At the DFT (r2SCAN) level, Ge$_2$Si$_2$O$_7$ [P2$_1$] shows a formation energy per atom of -2.32 eV atom⁻¹. According to r2SCAN+rVV10 with HSE06 band edges, cubic Ti$_2$C(100) on a rock-salt MgO(100) substrate (remark: this method failed a lab check: a barrier's change between two metals on one substrate) has an n-type SBH of 1.88 eV and a p-type SBH of 4.81 eV. According to r2SCAN+rVV10, Ti$_2$ReCo$_2$Be [P4/mmm] (partner: MgO(001)) has a r2SCAN+rVV10 work of adhesion to MgO(001) of 2.87 J/m^2 and a r2SCAN+rVV10 wetting ratio with MgO(001) of 0.48. According to r2SCAN+rVV10, hexagonal Yb$_3$Si$_5$(10$\bar{1}$0) deposited on cubic Li$_2$S(111) has a smallest cross-interface atomic separation of 2.66 Å and an interface dipole Δ of 0.981 eV. At the DFT (r2SCAN) level, quartz (SiO$_2$) [P3$_2$21] shows a mass density of 2.63 g/cc, a decomposition energy ΔE$_d$ (compound minus competing phases) of -390 meV atom⁻¹ and a cohesive energy of 6.47 eV atom⁻¹. When SiO2 (P3221) is measured, the density is 2.65 g/cm³ (β-quartz (low-temperature form, trigonal), 293 K) and the cohesive energy is 6.41 eV per atom (α-quartz). According to r2SCAN+rVV10, I4/mmm In(110) on P21/m MoTe2(001) has an ideal work of separation of 0.499 J/m^2, a smallest cross-interface atomic separation of 3.06 Å and a ΔΦ (In relative to MoTe$_2$) of -0.642 eV. At the r2SCAN+rVV10 with HSE06 band edges level, F-43m GaP(111)B on P63mc ZnS(0001)A [4H polytype] shows a barrier height for holes going from GaP to ZnS of 0.729 eV and a barrier height for electrons going from ZnS to GaP of -0.500 eV. Experimentally, the interface of ZnS with GaP has a valence band offset of 0.83 eV (GaP's edge is the higher). According to r2SCAN+rVV10 with HSE06 band edges, fcc Ag(111) on a rhombohedral InF$_3$(01$\bar{1}$2) substrate, fit 2 (remark: this method failed a lab check: a barrier's change between two metals on one substrate) has an n-type SBH of 1.34 eV and a p-type SBH of 5.10 eV. According to DFT (r2SCAN), NH$_4$NaLi$_2$Lu$_3$Be$_2$F$_{17}$ [R3] has a mass density of 4.67 g/cc, a decomposition energy ΔE$_d$ (compound minus competing phases) of 76 meV atom⁻¹ and a cohesive energy of 5.01 eV atom⁻¹. According to r2SCAN+rVV10, rock-salt NaI(100) deposited on tetragonal CdZnTe$_2$(100) [zincblende (110)], fit 3 has an ideal work of separation of 0.167 J/m^2, a smallest cross-interface atomic separation of 3.17 Å and an interface dipole Δ of -0.498 eV. At the r2SCAN+rVV10 level, fcc Rh(100) deposited on sulvanite-type Cu$_3$TaTe$_4$(100) (remark: this method failed a lab check: work of separation) shows an ideal work of separation of 1.80 J/m^2. At the DFT (r2SCAN) level, Hf$_2$InB [P6$_3$/mmc] shows a mass density of 10.55 g/cc, a decomposition energy ΔE$_d$ (compound minus competing phases) of 60 meV atom⁻¹, a cohesive energy of 5.84 eV atom⁻¹ and a Fermi-level density of states of 0.48 per eV per atom. At the r2SCAN+rVV10 with HSE06 band edges level, Fm-3m NaCl(100) on Fd-3m Si(100), fit 2 shows a barrier height for holes going from NaCl to Si of -3.65 eV and a barrier height for electrons going from Si to NaCl of 1.92 eV. According to r2SCAN+rVV10, rock-salt LiF(100) deposited on cubic MgS(100) has an ideal work of separation of 0.332 J/m^2, a smallest cross-interface atomic separation of 2.10 Å and an interface dipole Δ of -0.893 eV. According to r2SCAN with HSE06 band edges, Mo on InGaAs2(110) (remark: this method failed a lab check: a barrier's change between two contacts on one III–V crystal; this method failed a lab check: a barrier's change between two nitrides or other such compounds on Si or Ge) has an n-type SBH of -0.174 eV and a p-type SBH of 0.693 eV. According to r2SCAN+rVV10, Fm-3m Co(110) on Fm-3m Cu(110), fit 3 has an ideal work of separation of 4.64 J/m^2, a smallest cross-interface atomic separation of 2.47 Å and a ΔΦ (Co relative to Cu) of -0.0305 eV. At the r2SCAN+rVV10 level, Fd-3m Pd13Te3(100) on Fm-3m MgO(100) shows a smallest cross-interface atomic separation of 2.47 Å and an interface dipole Δ of 1.25 eV. According to DFT (r2SCAN), LaY2BiTa2O12 [P2/c] (partner: Ag(111)) has a work of adhesion at the interface with Ag(111) calculated with the r2SCAN functional of 1.22 J/m^2. According to DFT (r2SCAN), Zn2SiO4 [Fd-3m] has a mass density of 5.48 g/cc, a decomposition energy ΔE$_d$ (compound minus competing phases) of 100 meV atom⁻¹ and a cohesive energy of 4.87 eV atom⁻¹. In experiments on Zn2SiO4 (willemite, R-3), the density is 4 g/cm³ (specific gravity of mineral). According to HSE06 + SOC, In$_x$Ga$_{1-x}$As (x = 0.5625)/In$_{0.25}$Al$_{0.75}$As$_{0.5625}$Sb$_{0.4375}$, pseudomorphic on InP(001) has a barrier height for electrons going from In$_{0.5625}$Ga$_{0.4375}$As to In$_{0.25}$Al$_{0.75}$As$_{0.5625}$Sb$_{0.4375}$ of 0.987 eV, a barrier height for holes going from In$_{0.5625}$Ga$_{0.4375}$As to In$_{0.25}$Al$_{0.75}$As$_{0.5625}$Sb$_{0.4375}$ of -0.100 eV, a calculated E$_g$(In$_{0.5625}$Ga$_{0.4375}$As) of 0.601 eV and a calculated E$_g$(In$_{0.25}$Al$_{0.75}$As$_{0.5625}$Sb$_{0.4375}$) of 1.49 eV. According to r2SCAN+rVV10, rutile RuO$_2$(100) deposited on hexagonal HfB$_2$(10$\bar{1}$1) has an ideal work of separation of 4.07 J/m^2, a smallest cross-interface atomic separation of 1.43 Å and a ΔΦ (RuO$_2$ relative to HfB$_2$) of 1.37 eV. At the DFT (r2SCAN) level, Hf$_7$Ti$_2$CdSn$_2$ [P4/mmm] shows a mass density of 11.37 g/cc, a cohesive energy of 5.31 eV atom⁻¹ and a Fermi-level density of states of 0.724 per eV per atom. At the r2SCAN with HSE06 band edges level, the interface between Ca and ZnS(110) (remark: this method failed a lab check: a barrier's change between two contacts on one III–V crystal; this method failed a lab check: a barrier's change between two nitrides or other such compounds on Si or Ge) shows an n-type SBH of 0.725 eV and a p-type SBH of 2.63 eV. According to r2SCAN+rVV10 with HSE06 band edges, Fm-3m LiI(100) on Ibam Na3AgO2(110) has a barrier height for holes going from LiI to Na$_3$AgO$_2$ of -1.64 eV and a barrier height for electrons going from Na$_3$AgO$_2$ to LiI of 1.03 eV. According to r2SCAN+rVV10, Fm-3m Al(100) on R-3 CaSnF6(11-20), fit 3 has a smallest cross-interface atomic separation of 1.72 Å and an interface dipole Δ of 0.540 eV. At the r2SCAN+rVV10 level, VN(100)/MoSi$_2$N$_4$ monolayer shows a work of adhesion W$_{adh}$ for rigid separation of 0.440 J/m^2, an interlayer spacing at the contact of 3.18 Å, a work function Φ of the contact of 3.79 eV and a vacuum level shift on adding the 2D layer of -0.173 eV. At the r2SCAN+rVV10 with HSE06 band edges level, R-3 BaSnF6(11-20) on R-3m BaGeF6(11-20) shows a barrier height for holes going from BaSnF$_6$ to BaGeF$_6$ of -0.304 eV and a barrier height for electrons going from BaGeF$_6$ to BaSnF$_6$ of -1.11 eV. According to r2SCAN+rVV10 with HSE06 band edges, cubic HfB$_{12}$(110) on a cubic TiNiSn(110) substrate (remark: this method failed a lab check: a barrier's change between two metals on one substrate) has an n-type SBH of 0.0812 eV and a p-type SBH of 0.514 eV. According to r2SCAN+rVV10, C15 ScNi$_2$(111) deposited on rhombohedral Ga$_2$O$_3$(0001) has a smallest cross-interface atomic separation of 2.13 Å and an interface dipole Δ of -0.956 eV. According to r2SCAN+rVV10 with HSE06 band edges, monoclinic In$_6$S$_7$(101) covered by InSe(0001) [P6$_3$/mmc] has a barrier height for holes going from InSe to In$_6$S$_7$ of -0.869 eV and a barrier height for electrons going from In$_6$S$_7$ to InSe of -0.452 eV. At the r2SCAN+rVV10 level, fcc Pt(111) deposited on hexagonal NbN(10$\bar{1}$0), fit 2 shows an ideal work of separation of 2.96 J/m^2, a smallest cross-interface atomic separation of 2.02 Å and a ΔΦ (Pt relative to NbN) of 0.114 eV. According to r2SCAN+rVV10, orthorhombic Pb$_2$OClF(010) deposited on cubic AlP(110) has an ideal work of separation of 0.724 J/m^2, a smallest cross-interface atomic separation of 2.30 Å and an interface dipole Δ of -0.464 eV.